According to MACE-MPA-0 (machine-learned potential), Cs2OsO4 in I-42m has a cell volume per atom of 29.1 Å³/atom.

At the GGA-PBEsol level, monoclinic AgBO2 in C2/c shows a hole effective mass (harmonic mean over directions) of 1.795 m_e, a Hill-averaged shear modulus GH of 26.13 GPa, a Hill-averaged Young's modulus of 70.90 GPa, a Poisson's ratio (Hill) of 0.356 and a polycrystalline longitudinal sound velocity of 4.755 km/s.

According to GGA-PBEsol, tetragonal K2LaReN4 in I-4 (remark: without LO-TO splitting) has a highest optical phonon frequency at Γ of 949 cm^-1.

According to r²SCAN-L, cubic PdSn2 in Fm-3m has a calculated Eg of 0.00 eV. In the lab, PdSn2 (phase not stated) shows a band gap of 0 eV (a metal, no gap).

According to LDA, Mg_Na in cubic NaInGe in F-43m (1/8 substitution) has an average DOS within approximately ±0.4 eV of the Fermi level of 0.181 states/eV per atom.

According to GGA-PBEsol, H_i (q = 0) in rhombohedral YTl2GaI6 in R3 (30-atom cell, μi = μi(pure element)) has an energy of formation of 1.00 eV.

According to GGA-PBEsol, rhombohedral CaCuZnAl (11-20) in R3m (4.2-Å-thick slab) has an average DOS within approximately ±0.2 eV of the Fermi level of 0.738 states/eV per atom.

At the r²SCAN level, trigonal HfTaSSe3 in P3m1 shows an average DOS within approximately ±0.4 eV of the Fermi level of 0.346 states/eV per atom.

According to r²SCAN, Ni5In in Cmmm (remark: doubtful) has a K0 of 182 GPa.

At the HSE level, monoclinic Cs2TaF2Br4 (110) in C2/m (12.2-Å-thick slab) shows a work function Φ of 3.61 eV.

According to GGA-PBEsol, the (11-20) surface of KCrOsO6 in P312 (7.6 Å film) (remark: not the ground state) has a surface energy per unit area of -0.06 J/m^2.

According to r²SCAN, Rh_Pt in orthorhombic PtSi in Pnma (25% Rh-doped) has an average DOS within approximately ±0.4 eV of the Fermi level of 0.218 states/eV per atom.